Computed values

Formula, Symmetry, Case, Functional, Remark, Result
La3MnGa3Ge2, P-62m, -, PBEsol, not the ground state, density of states within about 0.2 eV of the Fermi level 0.560 states/eV per atom; spin polarisation near the Fermi level -18.22 %; shear modulus (Hill average) 45.65 GPa; Young's modulus (Hill average) 113.2 GPa; elastic constant C11 106.2 GPa; elastic constant C12 44.90 GPa
Zr₄Al(0 0 1) surface, #87, 6.4 Å thick film, TM, -, density of states within about 0.2 eV of the Fermi level 1.187 states/eV per atom